Calculated properties

r²SCAN+D4 run on Ca2ZnCd3Ga2Al2 (space group C2) finished: volume = 21 Å³ per atom